AlNiMn<sub>6</sub>Hf<sub>2</sub>Sc<sub>2</sub> (P-3m1)
functional: r2SCAN
shear modulus of elasticity: 74 GPa
modulus of elasticity: 174 GPa